Calculations on CuSrF₄ [I4/mcm] (temperature: 300, mass of: Cu, mass: 16.0) with Boltzmann equation in the hybrid HSE06, with Cu's mass set to 16 (remark: without scattering by spins) yield a HSE06 phonon thermal conductivity in the b direction at 300 K from Boltzmann transport theory with one element's mass artificially altered of 3.85 W/(m K) and a lattice thermal conductivity along the c axis at 300 K (BTE, HSE06) with the atomic mass of one element altered of 3.62 W/(m K).
With Boltzmann equation in the hybrid HSE06, with Au's mass set to 89, we obtain for AuY₂Te [Cmcm] (temperature: 300, mass of: Au, mass: 89.0) (remark: without scattering by electrons; metallic, and in good metals electrons carry most of the heat; the lattice part leaves out scattering by electrons, so may be too high) a HSE06 phonon thermal conductivity in the b direction at 300 K from Boltzmann transport theory with one element's mass artificially altered of 2.39 W/(m K) and a lattice thermal conductivity along the c axis at 300 K (BTE, HSE06) with the atomic mass of one element altered of 7.21 W/(m K).